Simulation summary

| Compound | Space group | Theory | Result |
|---|---|---|---|
| Rb4CaMn3F12 | Im-3m, #229 | r2SCAN+U | closest Mn–F contact distance 2.08 Å; closest Ca–F contact distance 2.21 Å; closest Rb–F contact distance 3.04 Å |
| TiNiIr2 | P4/mmm, #123 | r2SCAN | closest Ni–Ir contact distance 2.64 Å; closest Ti–Ir contact distance 2.64 Å |
| Ni4Ir3 | I4/mmm | r2SCAN | nearest-neighbour spacing d(Ni–Ni) 2.49 Å; closest Ni–Ir contact distance 2.58 Å |
| Rb2LiInF6 | Fm-3m, #225 | r2SCAN | closest In–F contact distance 2.09 Å; closest Li–F contact distance 2.11 Å; closest Rb–F contact distance 2.96 Å |
| Fe3Pd13 | Amm2, #38 | r2SCAN | closest Fe–Pd contact distance 2.60 Å; nearest-neighbour spacing d(Pd–Pd) 2.66 Å |
| niobium | P-1, #2 | r2SCAN | nearest-neighbour spacing d(Nb–Nb) 2.61 Å |
| LiSrLa3FeO8 | Amm2, #38 | r2SCAN+U | closest Fe–O contact distance 1.82 Å; closest Li–O contact distance 1.95 Å; closest La–O contact distance 2.32 Å; closest Sr–O contact distance 2.48 Å |
| CH2ClHgN5 | P21/c | r2SCAN+rVV10 | closest N–H contact distance 1.01 Å; nearest-neighbour spacing d(N–N) 1.27 Å; closest C–N contact distance 1.33 Å; closest Hg–N contact distance 2.11 Å; closest H–Cl contact distance 2.32 Å |
| MnFe4Zn | P-3m1, #164 | r2SCAN | nearest-neighbour spacing d(Fe–Fe) 2.47 Å; closest Mn–Zn contact distance 2.50 Å |
| CaYPd2In4 | Amm2, #38 | r2SCAN | closest Pd–In contact distance 2.76 Å; closest Ca–Pd contact distance 2.96 Å; closest Y–Pd contact distance 2.97 Å |
| Cs4NdPm3Se8 | R-3m, #166 | r2SCAN+rVV10 | closest Pm–Se contact distance 2.96 Å; closest Nd–Se contact distance 2.98 Å; closest Cs–Se contact distance 3.58 Å |
| NbV6W2 | P-1, #2 | r2SCAN | nearest-neighbour spacing d(V–V) 2.57 Å; closest V–W contact distance 2.61 Å; closest Nb–V contact distance 2.65 Å |
| La2CdCoO6 | R-3, #148 | r2SCAN+U | closest Co–O contact distance 1.89 Å; closest Cd–O contact distance 2.23 Å; closest La–O contact distance 2.39 Å |
| europium borate | P-1, #2 | r2SCAN | closest B–O contact distance 1.35 Å; closest Eu–O contact distance 2.26 Å |
| SrBi2ZrO6 | R3, #146 | r2SCAN | closest Zr–O contact distance 2.05 Å; closest Bi–O contact distance 2.21 Å; closest Sr–O contact distance 2.42 Å |
| EuBi2O6 | P-31m, #162 | r2SCAN | closest Bi–O contact distance 2.15 Å; closest Eu–O contact distance 2.44 Å |
| CoZn4 | I4/mmm | r2SCAN | closest Co–Zn contact distance 2.51 Å; nearest-neighbour spacing d(Zn–Zn) 2.62 Å |
| BaSrIr2N2 | P-4m2 | r2SCAN | closest Ir–N contact distance 1.88 Å; closest Sr–N contact distance 2.71 Å; closest Ba–N contact distance 2.90 Å |
| K8PuO6 | R-3, #148 | r2SCAN+rVV10 | closest Pu–O contact distance 2.11 Å; closest K–O contact distance 2.56 Å |
| Sr6Bi2AsI3 | C2/m, #12 | r2SCAN+rVV10 | closest Sr–As contact distance 3.10 Å; closest Sr–Bi contact distance 3.27 Å; closest Sr–I contact distance 3.52 Å |
| C24H24MnN6O4 | P-1, #2 | r2SCAN+rVV10 | closest H–C contact distance 1.08 Å; closest C–O contact distance 1.26 Å; closest N–C contact distance 1.32 Å; nearest-neighbour spacing d(C–C) 1.38 Å; closest Mn–O contact distance 2.15 Å |
| Rb2LiUCl6 | Fm-3m, #225 | r2SCAN+U | closest Li–Cl contact distance 2.55 Å; closest U–Cl contact distance 2.74 Å; closest Rb–Cl contact distance 3.74 Å |
| Ba3AmRu2O9 | P63/mmc, #194 | r2SCAN | closest Ru–O contact distance 1.94 Å; closest Am–O contact distance 2.23 Å; closest Ba–O contact distance 2.83 Å |
| CaPtGeSi | Cmcm, #63 | r2SCAN | closest Pt–Si contact distance 2.41 Å; closest Pt–Ge contact distance 2.48 Å; closest Ca–Ge contact distance 3.19 Å |